{"compound": "a free-standing (101) film of 8 cation layers cut from monoclinic (P21/c) ZrO2", "system": "with 2 H2O taken up on each face per 42 Å² cell", "method": "one-shot HSE06 on r2SCAN+rVV10 orbitals and geometries", "remark": "not checked against measurements; sensitive to the arrangement of H; the k-mesh can miss a band edge", "bulk-referenced electron affinity (average of the two surfaces) [eV]": 2.54}
{"compound": "a free-standing (011) film of 8 cation layers cut from antipolar orthorhombic (Pbca) Hf0.5Zr0.5O2", "system": "indexed on a 10.0 × 5.2 × 5.1 Å cell, Hf and Zr in alternate planes, with 3 H2O taken up on each face per 73 Å² cell", "method": "r2SCAN+rVV10", "remark": "not checked against measurements; sensitive to the arrangement of H; the k-mesh can miss a band edge", "electron affinity Eea of the termination with the higher vacuum energy, using the bulk conduction band edge [eV]": 2.39, "E_vac − E_CBM(bulk) at the face with the lower vacuum level [eV]": 2.28}
{"compound": "free-standing (101) slab of polar orthorhombic (Pca21) HfO2 with 5 cation layers", "system": "bare slab, polar direction along c", "method": "HSE06 on r2SCAN+rVV10 geometries", "remark": "not checked against measurements; it may have no barrier to the lower form; only metastable; the k-mesh can miss a band edge", "electron affinity E_vac − EC (bulk EC, surface with positive bound polarization charge) [eV]": 0.42}